DFT results

With r2SCAN meta-GGA, we obtain for Ba<sub>3</sub>B<sub>6</sub>O<sub>13</sub>H<sub>2</sub> [Pc, monoclinic] a root-mean-square displacement of Ba along one axis at 298 K of 0.093 Å, a root-mean-square displacement of H along one axis at 298 K of 0.149 Å, a root-mean-square displacement of B along one axis at 298 K of 0.082 Å and a root-mean-square displacement of O along one axis at 298 K of 0.099 Å. Calculations on ZnFeGaO4 [Imma] with r2SCAN+U yield a root-mean-square displacement of Zn along one axis at 298 K of 0.072 Å, a root-mean-square displacement of Fe along one axis at 298 K of 0.066 Å, a root-mean-square displacement of Ga along one axis at 298 K of 0.064 Å and a root-mean-square displacement of O along one axis at 298 K of 0.069 Å.